Relaxed structures from a DFT study of the aqueous cleavage of the Ge-Ge bond of Ge(GeH3)(OH)F-GeH3 (a cluster model of germanium) by F⁻; 3 further explicit waters

They can include metastable forms and fragments. Learned potentials proposed many of the starting structures.

The reactants' complex (2 F, 3 Ge, 13 H and 4 O atoms, charge -1, singlet), relaxed in B3LYP-D4 in a continuum of water:
22
pbc="F F F"
O -1.387 0.165 0.547
Ge -0.264 1.199 -0.407
F -1.062 1.18 -2.062
Ge -0.521 3.492 0.401
Ge 1.91 0.131 -0.781
F -1.252 -2.284 -0.193
O 0.075 -0.637 2.878
O -1.267 -1.614 -2.736
O 0.755 -2.883 1.314
H -1.35 -0.801 0.259
H 0.017 3.564 1.84
H 0.288 4.429 -0.511
H -2.011 3.872 0.368
H 1.717 -1.303 -1.297
H 2.689 0.965 -1.816
H 2.674 0.117 0.554
H -0.49 -0.227 2.191
H 0.401 -1.447 2.424
H -1.254 -1.905 -1.786
H -1.22 -0.644 -2.678
H 1.555 -2.682 0.806
H -0.001 -2.687 0.687

The products' complex (2 F, 3 Ge, 13 H and 4 O atoms, charge -1, singlet), relaxed in B3LYP-D4 in a continuum of water:
22
pbc="F F F"
O 0.72 -2.361 -1.128
Ge -0.345 -0.906 -0.824
F 0.215 -1.043 1.041
Ge 0.532 1.355 -1.055
Ge -3.018 1.71 1.237
F -0.952 -0.996 -2.621
O 2.648 -0.144 1.652
O -2.022 -1.35 -0.291
O 3.402 -1.764 -0.557
H -3.472 3.034 1.883
H -0.351 2.156 -2.027
H 1.956 1.249 -1.633
H 0.585 2.06 0.31
H -2.591 1.973 -0.216
H -4.188 0.711 1.259
H -1.834 1.138 2.031
H 0.626 -2.62 -2.059
H 1.72 -0.433 1.48
H -2.039 -1.395 0.678
H 2.654 0.8 1.433
H 2.483 -2.013 -0.803
H 3.272 -1.163 0.207

An intermediate (2 F, 3 Ge, 13 H and 4 O atoms, charge -1, singlet), relaxed in B3LYP-D4 in a continuum of water:
22
pbc="F F F"
O 1.238 0.35 0.89
Ge 0.281 -0.934 -0.029
F 1.353 -0.376 -1.651
Ge 1.32 -3.137 -0.169
Ge -1.745 -0.143 -1.14
F -0.628 -1.304 1.656
O -0.295 2.596 1.208
O -1.938 0.822 2.723
O 1.409 2.279 -1.994
H 1.978 0.636 0.331
H 2.85 -2.987 -0.038
H 1.008 -3.766 -1.541
H 0.812 -4.082 0.939
H -3.013 -0.518 -0.349
H -1.695 1.391 -1.301
H -1.834 -0.772 -2.546
H -0.798 2.671 0.383
H 0.292 1.81 1.067
H -1.507 0.01 2.375
H -1.453 1.54 2.266
H 1.382 1.298 -1.887
H 0.981 2.616 -1.193

An intermediate (2 F, 3 Ge, 13 H and 4 O atoms, charge -1, singlet), relaxed in B3LYP-D4 in a continuum of water:
22
pbc="F F F"
O -1.182 -2.223 0.666
Ge -0.966 -1.046 1.961
F 0.801 -1.091 2.32
Ge -1.849 1.238 1.982
Ge 0.383 2.188 -1.258
F -1.511 -2.018 3.351
O 1.997 -1.899 -1.687
O -0.682 -1.338 -1.795
O 2.462 -0.039 0.265
H -1.028 -1.848 -0.252
H -2.931 1.227 3.067
H -2.412 1.48 0.582
H -0.664 2.139 2.33
H 0.806 2.858 -2.652
H -0.874 1.412 -1.902
H -0.507 3.431 -0.785
H 2.52 -1.655 -2.466
H 2.243 -1.236 -0.992
H -0.744 -0.363 -1.822
H 0.289 -1.527 -1.847
H 1.888 0.689 -0.097
H 1.961 -0.38 1.029

An intermediate (2 F, 3 Ge, 13 H and 4 O atoms, charge -1, singlet), relaxed in B3LYP-D4 in a continuum of water:
22
pbc="F F F"
O 2.344 0.084 1.048
Ge 0.665 0.727 1.284
F 1.317 2.215 2.212
Ge -0.649 1.995 -0.332
Ge -3.235 -1.203 0.733
F -0.041 0.111 2.815
O 3.082 -0.247 -1.584
O 0.074 -1.158 0.567
O 0.662 -1.404 -2.028
H 2.977 0.718 1.426
H -1.837 2.595 0.431
H 0.263 3.104 -0.879
H -1.119 1.053 -1.447
H -3.913 0.201 1.092
H -4.159 -2.053 1.725
H -4.148 -1.465 -0.555
H 3.822 -0.872 -1.627
H 2.89 -0.137 -0.621
H -0.936 -1.244 0.636
H 0.276 -1.273 -0.41
H 1.562 -0.989 -1.998
H 0.102 -0.759 -2.488
